Task: estimate the HSE result for the Σ13 (510)[001] symmetric tilt grain boundary in diamond-cubic C (remark: not checked against measurements; a lower structure may exist; the cut leaves faces that lie above the crystal's plain ones).
Answer: work of separation 8.54 J/m^2

Task: estimate the r2SCAN+rVV10 result for the reaction [C2H3O2]* + Ru(tmm)(CO)3 → [C2H3O2]Ru(tmm)(CO)2* + CO (Ru(tmm)(CO)3 = tricarbonyl(trimethylenemethane)ruthenium) at a full inhibitor layer of acetic acid (bound by AcOH + OH* → C2H3O2* + H2O; 4.5 per nm²) on hydroxylated m-ZrO2(-111) with 4.5 bridging OH/nm² (1.33 nm² cell) (remark: not checked against measurements).
Answer: apparent activation energy relative to the separated reactants 1.36 eV, activation energy from the adsorbed state 2.11 eV, energy of the adsorbed products relative to the separated reactants 0.99 eV and net reaction energy with reactants and products at infinite separation 1.41 eV

Task: estimate the RPBE result for cubic elemental tantalum in #229 (in tension along [110], other stresses relaxed) (remark: the same calculation in r2SCAN missed its lab check; in r2SCAN an instability sets in before the peak).
Answer: ideal strength in tension (first peak of the true stress vs. strain curve) 31.9 GPa

Task: estimate the GGA-PBEsol result for cubic aluminium in #225 (under a constant hydrostatic pressure of 8 GPa, in tension along [100], other stresses relaxed, stress and strain counted from the hydrostatic state).
Answer: true stress in tension at 1% strain 1.08 GPa, true stress in tension at 2.5% strain 2.68 GPa, true stress in tension at 5% strain 5.19 GPa, true stress in tension at 7.5% strain 7.55 GPa, true stress in tension at 10% strain 9.76 GPa and true stress in tension at 12.5% strain 11.7 GPa

Q: What does r2SCAN+rVV10 give for H2O adsorbed on a full inhibitor layer of butanethiol (bound by BuSH + OH* → C4H9S* + H2O; 5.6 per nm²) on Cu2O(100) surface bearing 5.6 bridging OH groups per nm², representing the native oxide of copper (1.43 nm² cell)?
A: The minimum H(molecule)–C(surface) distance is 2.48 angstrom and the net Bader charge on the adsorbed molecule is 0.00 e.

Q: What does optB88-vdW//rev-vdW-DF2 give for Ir(EtCp)(chd) adsorbed on Ir(211) precovered with 1.6 (EtCp) per nm² (1.82 nm² cell, chd: 1,3-cyclohexadiene) (remark: the same calculation in rev-vdW-DF2 missed its lab check on clean surfaces)?
A: The adsorption energy (negative values indicate binding) is -2.91 eV.

Q: What does r2SCAN+rVV10 give for the reaction Ru(tmm)(CO)3 → C7H5O3Ru* + H* (by C-H scission; Ru(tmm)(CO)3 = tricarbonyl(trimethylenemethane)ruthenium) at a full inhibitor layer of ethanol (bound by EtOH → C2H5O* + ½ H2; 6.7 per nm²) on bare W(110) (1.48 nm² cell) (remark: not checked against measurements; the inhibitors move aside, over an unknown barrier; the top may be a constrained point on the way into the layer)?
A: The apparent activation energy relative to the separated reactants is 3.36 eV and the TS energy on the inhibited surface relative to that on the uninhibited surface, each at its best site is 9.14 eV.

Q: What does scalar-relativistic PBE0 give for a pair of neutral Rb and In atoms in vacuum (lowest electronic state found, relative to the separate atoms) (remark: not checked against measurements)?
A: The potential energy of interaction with the atoms 2.2 Å apart is 3.098 eV, the potential energy of interaction with the atoms 2.4 Å apart is 1.483 eV, the potential energy of interaction with the atoms 2.6 Å apart is 0.608 eV, the potential energy of interaction with the atoms 2.8 Å apart is 0.158 eV and the potential energy of interaction with the atoms 3 Å apart is -0.218 eV.

Q: What does HSE give for hafnium-site nickel (Ni(Hf)) in monoclinic hafnium(IV) oxide in #14 (charge 0, spin 1, about C1 symmetry, nucleus: O with 1 Ni at 2.08 Å and 3 Hf at 2.09 to 2.20 Å, 2.08 Å from the atom with the most spin) (remark: the ground state is unsure)?
A: The isotropic part of the ¹⁷O hyperfine tensor is -27.2 MHz, the anisotropic part b of the ¹⁷O hyperfine interaction (A∥ = a_iso + 2b) is -6.27 MHz, the ¹⁷O quadrupole coupling constant is -1.79 MHz, the quadrupolar asymmetry parameter ηQ is 0.23, the spin-up minus spin-down electron count in the atom's Voronoi cell is 0.071 electrons and the l = 0 projected spin population in the atom's PAW sphere is 0.007 electrons.

Task: estimate the HSE result for the boron–fluorine complex (B(C)–F(i)) in 4H-carborundum in #186 (4H polytype, charge +1, spin 1/2, on the quasi-cubic site of C, about Cs symmetry, nucleus: C with 4 Si at 1.89 to 1.90 Å, 3.05 Å from the atom with the most spin, mean of 2 alike).
Answer: carbon-13 contact hyperfine coupling 12.5 MHz, dipolar ¹³C hyperfine coupling constant T (A∥ = a_iso + 2T) 5.16 MHz, spin-up minus spin-down electron count in the atom's Voronoi cell 0.047 electrons, l = 0 projected spin population in the atom's PAW sphere 0.003 electrons and PAW-sphere p spin population of the atom 0.028 electrons

Task: estimate the r2SCAN + T-matrix and Boltzmann transport result for gallium-site antimony (Sb(Ga)) in beta-gallium sesquioxide in #12 (octahedral Ga site, charge +2, no free-carrier scattering, 1e20 defects/cm³) (remark: this method missed its lab check on dopants that give free carriers; the longest shear waves are probably too slow).
Answer: mean inverse phonon lifetime at 1 THz from the defect mass difference alone 0.048 ns⁻¹

Q: What does DD-PBE0 on HSE06 geometries give for Al on Si's site next to S on Si's site in diamond cubic Si in Fd-3m (charge 0, spin 1/2, about Cs symmetry, nucleus: S with 2 Si at 2.30 Å and 1 Al at 2.43 Å, part of the defect, 2.76 Å from the atom with the most spin)?
A: The ³³S nuclear quadrupole coupling constant is 12.2 MHz and the spin-up minus spin-down electron count in the atom's Voronoi cell is 0.058 electrons.